DFT results

Within PBEsol on HSE06 geometries, B on Si's site next to Pt on Si's site in diamond cubic Si (Fd-3m) (charge 0, spin 1/2, about C3v symmetry, nucleus: Si with 4 Si at 2.36 to 2.37 Å, 5.77 Å from the atom with the most spin, mean of 3 alike) (remark: the isotropic part lacks core polarization) is found to have an isotropic ²⁹Si hyperfine coupling a of -5.64 MHz and an axial ²⁹Si hyperfine coupling b (A∥ = a + 2b) of -1.39 MHz.
The O_{i}–O_{i} complex in 4H-SiC (4H polytype, charge +1, spin 1/2, about Cs symmetry, nucleus: Si with 2 O at 1.58 to 1.70 Å and 2 C at 1.78 Å, 2.61 Å from the atom with the most spin) was studied in r2SCAN on HSE06 geometries (remark: this charge is never the stable one; the isotropic part lacks core polarization), where its isotropic ²⁹Si hyperfine coupling a equals -21.9 MHz and its axial ²⁹Si hyperfine coupling b (A∥ = a + 2b) equals -5.37 MHz.